First-principles data

Task: estimate the r²SCAN+rVV10 result for Pd₂P₃S [Pbcn, orthorhombic].
Answer: net magnetic moment 0.00 μB per atom

Q: What does r2SCAN give for AuHo [Cmcm, orthorhombic] (remark: 4f moments left out)?
A: The net magnetic moment is 0.00 μB per atom.

Q: What does r²SCANh give for GeNbWO₅N [Cc, monoclinic]?
A: The net magnetic moment is 0.00 μB per atom.

Task: estimate the r2SCAN result for TiYOF₅ [I4mm, tetragonal].
Answer: net magnetic moment 0.00 μB per atom

Task: estimate the r²SCAN+rVV10 result for GaInSiSe₂ [P3m1, trigonal].
Answer: net magnetic moment 0.00 μB per atom

Task: estimate the r²SCAN+rVV10 result for 2H-CuScO2 [P63/mmc].
Answer: net magnetic moment 0.00 μB per atom

Q: What does r²SCAN+D4 give for Lu₃C₂ [P-3m1, trigonal] (remark: the magnetic order is undecided)?
A: The net magnetic moment is 0.18 μB per atom.

Q: What does r2SCAN give for PtNi₂Mn [P4/mmm, tetragonal]?
A: The net magnetic moment is 1.36 μB per atom.

Q: What does r2SCAN give for Pd₂Rh₂SrBa₄Ge₄H₅F [Imm2, orthorhombic]?
A: The net magnetic moment is 0.00 μB per atom.

Q: What does r2SCAN give for LiB [P6₃/mmc, hexagonal]?
A: The net magnetic moment is 0.00 μB per atom.

Q: What does PBE0 give for Pd₃ZnO₇ [R-3, rhombohedral]?
A: The net magnetic moment is 0.00 μB per atom.

Task: estimate the HSE06 result for CuGe₃SbSe₅ [P3m1, trigonal].
Answer: net magnetic moment 0.00 μB per atom

Q: What does r2SCAN give for Hf2Ni [Fd-3m]?
A: The net magnetic moment is 0.00 μB per atom.

Task: estimate the r2SCAN result for IrRuMoB₆ [Ama2, orthorhombic].
Answer: net magnetic moment 0.00 μB per atom

Q: What does r2SCAN give for K₂S₂O₆ [P321, trigonal]?
A: The net magnetic moment is 0.00 μB per atom.

Q: What does r²SCAN+rVV10 give for V₅K₃O₁₄ [P31m, trigonal]?
A: The net magnetic moment is 0.00 μB per atom.

Task: estimate the r2SCAN result for CdYLa₆ [P-6, hexagonal].
Answer: net magnetic moment 0.00 μB per atom

Task: estimate the PBEsol result for Al₂RhRu [Fm-3m, cubic].
Answer: net magnetic moment 0.00 μB per atom

Q: What does r2SCAN give for Li4NiH4 [P42/n]?
A: The net magnetic moment is 0.00 μB per atom.

Task: estimate the r²SCAN+rVV10 result for InSiTe₃ [P-31m, trigonal].
Answer: net magnetic moment 0.00 μB per atom

Task: estimate the r2SCAN result for V₂Mg₄O₉ [P-3c1, trigonal].
Answer: net magnetic moment 0.00 μB per atom

Q: What does r2SCAN give for Cd₄Mg₂Ac [I4/mmm, tetragonal]?
A: The net magnetic moment is 0.00 μB per atom.

Q: What does r2SCAN give for MoGaO₂ [P2/c, monoclinic]?
A: The net magnetic moment is 0.00 μB per atom.

Q: What does r2SCAN give for Ag₇Mn [Fm-3m, cubic]?
A: The net magnetic moment is 0.00 μB per atom.